DFT results

With r2SCAN, we obtain for a free-standing 0.8 nm diameter [2-1-10] nanowire of Ru (space group P63/mmc) (10 atoms per repeat) (remark: magnetic here, unlike the bulk, perhaps spuriously) a mean change in bond length on relaxing from the ideal cut of -2.4 % and a largest distance between nuclei across the wire of 7.2 Å.